First-principles data

substitutional Sn on Si site 10, coordinated by 4 Ti and 3 Si, on the film side of the interface between Si and amorphous Ti0.50Si0.50 (wide sample 10) / r2SCAN (our DFT code, unrelaxed, spin orbit: False) / segregation energy ΔE_seg vs. bulk: -0.68 eV / change in electron Schottky barrier height: -0.004 eV
oxygen on Rh_ML/Ru(0001) exposed to 10 L O2 at 450 K / kinetic Monte Carlo on BEEF-vdW (VASP, hop ceiling: 0.15) / oxygen coverage θ_O: 0.34 ML
Σ11(332) GB in copper / r2SCAN (our DFT code, on a learned potential's structure, coarse mesh) / grain boundary formation energy: 0.733 J m⁻²
a (10-11) grain boundary in Ru with O in hole 2 / HSE06 (our DFT code, on a learned potential's structure, coarse mesh) / average segregation energy per defect: -1.29 eV / grain boundary formation energy: -0.95 J m⁻²
O2 on 1 ML Pd/Au(111) at an oxygen coverage of 1/4 ML / BEEF-vdW (Quantum ESPRESSO) / ΔE‡(O2 dissociation): 0.78 eV / dissociative chemisorption energy ΔE_diss of O2: -1.33 eV / work function before O2 adsorption: 5.88 eV
Al_Si at the a-Ti0.50(Si,Ge)0.50/Si0.5Ge0.5 contact (sample 14, plane 4, site 1, neighbours: 2 Ge, 2 Si) / r2SCAN (VASP, unrelaxed, k points: 4) / segregation energy ΔE_seg vs. bulk: -0.2 eV / change in electron Schottky barrier height: 0.655 eV
site-to-site hopping of boron along the Si⁰–Si²⁺–O linkage at the SiO2/Si(001) boundary (model A, entry 28, Si–Si bond of 2.35 Å, Si–O–Si bond angle of 141°) / HSE06 (CP2K, on relaxed structures, relaxer: hse06) / reaction energy ΔE for the diffusion step: 0.110 eV
O/Ni(111) after exposure to 30 L of O2 at 200 K / BEEF-vdW (VASP) / chemisorption energy of the last oxygen atoms added: -2.17 eV / E_ads,avg(O): -2.18 eV
Al substituting for Si in atomic layer 2 of the interface between amorphous Ti0.50Si0.50 and Si (site 3, coordinated by 1 Ti and 4 Si, sample 7) / HSE06 with spin–orbit coupling / segregation energy ΔE_seg vs. bulk: -1.38 eV / change in electron Schottky barrier height: 0.270 eV
Sb substituting for Ge in plane 4 (site 3, 2 Ge and 2 Si neighbors) at the a-Ti0.50(Si,Ge)0.50/Si0.5Ge0.5 interface, sample 22 / HSE06 with spin–orbit coupling / segregation energy ΔE_seg vs. bulk: -0.52 eV / change in electron Schottky barrier height: -0.685 eV
oxygen on a monolayer of Ir on Ag(111) / the mean of r2SCAN and BEEF-vdW / adsorption energy ΔE_O at θ = 1/4 ML: -3.08 eV / swap energy of the two topmost layers of the oxygen-covered surface: 0.77 eV per atom
the insertion of GaBr into H3Si-SiH3 / CCSD(T) at the basis limit / insertion activation energy ΔE‡: 177.57 kJ mol⁻¹ / energy of reaction: -18.86 kJ mol⁻¹ / singlet-triplet energy difference of the attacking reactant: 336.07 kJ mol⁻¹
As substituting for Si in atomic layer 1 of the interface between amorphous Co0.50Si0.50 and Si (site 1, coordinated by 1 Co and 3 Si, sample 2) / HSE06 with spin–orbit coupling / segregation energy ΔE_seg vs. bulk: -0.99 eV / change in electron Schottky barrier height: -0.260 eV
Si migration along the O-Si⁴⁺-O path at the Si(001)/SiO2 interface under -3.0% strain (model B, around site 1, Si-O-Si angles 123° and 150°) / HSE06 (VASP, on relaxed structures, arrangements: 3) / reaction energy ΔE for the diffusion step: -0.840 eV
Mo Σ3(112) grain boundary with S substituted at the loose site / PET-MAD (a learned potential) / average segregation energy per defect: -1.03 eV / grain boundary formation energy: -0.77 J m⁻² / excess free volume: 0.910 Å
O/Nb(110) after exposure to 13.1 L of O2 at 400 K / BEEF-vdW (VASP) / chemisorption energy of the last oxygen atoms added: -3.38 eV / E_ads,avg(O): -4.22 eV
oxygen migration along O–Si⁴⁺–O in amorphous SiO2 (model B, site 1, Si–O–Si angles of 117° and 130°) / HSE06 (CP2K, on a learned potential's structure, auxiliary basis: admm-tz2p, cutoff ry: 800) / reaction energy ΔE for the diffusion step: -0.08 eV
Mo Σ5(210) GB + 2V_Mo (loose and tight sites) / r2SCAN meta-GGA / average segregation energy per defect: -2.32 eV / grain boundary formation energy: 3.27 J m⁻² / excess free volume: 0.310 Å
arsenic diffusion via Si¹⁺ → Si²⁺ → O at a -1.2%-strained Si(110)–SiO2 interface (model C, entry site 38, Si–Si distance of 2.36 Å, Si–O–Si bond angle of 139°) / HSE06 (CP2K, on relaxed structures, mesh: 1, spin orbit: False) / reaction energy ΔE for the diffusion step: 0.610 eV
O/Rh/Rh/Os(0001) / RPA (GPAW, free layers: 2, layers: 4) / adsorption energy ΔE_O at θ = 1/4 ML: -1.94 eV / adsorption energy E_ads of the O added between 1/4 and 1/2 ML: -1.56 eV
a Σ19(331) grain boundary in Cu with S for its roomy atom, in a 2-fold cell / HSE06 (our DFT code, on a learned potential's structure, coarse mesh) / average segregation energy per defect: -0.69 eV / grain boundary formation energy: 0.45 J m⁻²
O–Si⁴⁺–O hop of P around site 113 (∠Si–O–Si = 148° and 147°) in a-SiO2 with one V_O / HSE06 hybrid DFT / energy of formation relative to the atom in the silicon crystal: 3.20 eV / reaction energy ΔE for the diffusion step: -0.660 eV / migration energy barrier: 0.98 eV
B substituting for Si in atomic layer 1 of the interface between amorphous Pt0.50Si0.50 and Si (site 1, coordinated by 2 Pt and 2 Si, sample 2) / HSE06 with spin–orbit coupling / segregation energy ΔE_seg vs. bulk: -0.34 eV / change in electron Schottky barrier height: 0.036 eV
P substituting for Si in plane 3 (site 4, 4 Si neighbors) at the a-Ti0.50Si0.50/Si interface, sample 14 / HSE06 with spin–orbit coupling / segregation energy ΔE_seg vs. bulk: -0.91 eV / change in electron Schottky barrier height: -0.108 eV
Sb substituting for Si in plane 2 (site 1, 4 Si neighbors) at the a-Co0.50Si0.50/Si interface, sample 4 / r2SCAN (VASP, relaxed) / segregation energy ΔE_seg vs. bulk: -0.74 eV / change in electron Schottky barrier height: -0.340 eV / excess volume introduced by the dopant: 7.54 Å^3
Se hopping along Ge(for Si⁰)-Si²⁺-O at a Si(001)/SiO2 interface, model B (entry 21: Si-Si 2.35 Å, Si-O-Si 142°) at -1.5% strain / r2SCAN (VASP, relaxed, arrangements: 3) / reaction energy ΔE for the diffusion step: 2.42 eV
oxygen on a monolayer of Mo on Ag on Au(111) / RPA (GPAW) / adsorption energy ΔE_O at θ = 1/4 ML: -4.82 eV
oxygen on a monolayer of Pd on Rh(111) at +2% strain / the mean of r2SCAN and BEEF-vdW / adsorption energy ΔE_O at θ = 1/4 ML: -1.06 eV / frequency of the oxygen vibration normal to the surface at 1/4 ML coverage: 438 cm⁻¹ / swap energy of the two topmost layers of the oxygen-covered surface: -0.12 eV per atom
O/Rh(111) after exposure to 30 L of O2 at 200 K / kinetic Monte Carlo on BEEF-vdW (VASP) / oxygen coverage θ_O: 0.36 ML
O/Pt/Ag/Pt(111) / the mean of r2SCAN and BEEF-vdW / adsorption energy ΔE_O at θ = 1/4 ML: -1.04 eV / frequency of the oxygen vibration normal to the surface at 1/4 ML coverage: 458 cm⁻¹ / swap energy of the two topmost layers of the oxygen-covered surface: 0.38 eV per atom
chemisorbed oxygen on Fe(110) with +8% lattice strain / HSE06 (our DFT code) / adsorption energy ΔE_O at θ = 1/4 ML: -3.90 eV / change in work function at a coverage of 1/4 monolayer: 0.76 eV
O/Ti(0001) after exposure to 37 L of O2 at 400 K / kinetic Monte Carlo on the mean of r2SCAN and BEEF-vdW (remark: a bulk oxide is more stable) / oxygen coverage θ_O: 0.88 ML